compound  symmetry  lab value  theory  remark  result
Ru2Ta3O10  P42/mnm  -  r2SCAN meta-GGA  the magnetic order is undecided  maximum magnetic moment on an individual atom 0.31 μB; magnetic polarization J 0.07 T; unsigned degree of spin polarisation at EF 100 %; energetic preference for ferromagnetism over the lowest-lying alternative ordering 2 meV per magnetic atom
Ta5AlC6  C2/m  -  r2SCAN meta-GGA  -  bulk elastic modulus 318 GPa
Rh  Cm  Rh (Fm-3m): cohesive energy = 5.75 eV per atom (0 K); Rh (fcc, Fm-3m): density = 12.5 g/cm³ (298 K)  r2SCAN meta-GGA  -  density ρ 11.98 g/cm^3; energy relative to competing phases 79 meV per atom; cohesive energy of the solid 5.36 eV per atom; DOS at the Fermi level 1.30 per eV per atom
ReAlGe  I4mm  -  r2SCAN meta-GGA  -  calculated min. direct gap 0.81 eV
KSc2AsS2  P-3m1  -  r²SCAN+rVV10  -  atomic volume 22.0 Å³ per atom
(120) ordered Hf0.5Zr0.5O2 surface  Pc  -  r2SCAN meta-GGA  -  specific surface energy 1.56 J/m2
alpha-AgVO3  C2/c  -  r²SCAN+U  -  shear modulus of elasticity 10 GPa; E 27 GPa
Li3FeN2  Ibam  -  r2SCAN meta-GGA  -  maximum magnetic moment on an individual atom 2.97 μB; magnetic polarization J 0.00 T; energetic preference for ferromagnetism over the lowest-lying alternative ordering -747 meV per magnetic atom
ScZr2V3N3  P4/mmm  -  r2SCAN meta-GGA  -  atomic volume 12.8 Å³ per atom
B3AsO6  P212121  -  r2SCAN meta-GGA  -  density ρ 2.57 g/cm^3; cohesive energy of the solid 6.05 eV per atom
Zn3WN4  Pmn21  -  r²SCAN+rVV10  -  density ρ 7.50 g/cm^3; energy relative to competing phases -172 meV per atom; cohesive energy of the solid 4.53 eV per atom
(100) BaMn6O12 surface  C2/m  -  r²SCAN+U  -  ΔE_ads(H2O) at a metal/metalloid cation site -1.13 eV; ΔE_ads(NH3) at a metal/metalloid cation site -0.97 eV; ΔΔE_ads(H2O − NH3) at a metal/metalloid ion site -0.16 eV
CuMgSi3N5  Cc  -  r²SCAN+rVV10  -  density ρ 3.96 g/cm^3; energy relative to competing phases 147 meV per atom; cohesive energy of the solid 5.49 eV per atom
Ta18As5Se4  P4/nmm  -  r²SCAN+rVV10  -  bulk elastic modulus 98 GPa
Rb4InHf2SnTaO12  P3m1  -  G0W0 with spin-orbit coupling  -  calculated band gap 5.36 eV
TiPt2  Immm  -  r2SCAN meta-GGA  -  E_f -0.94 eV per atom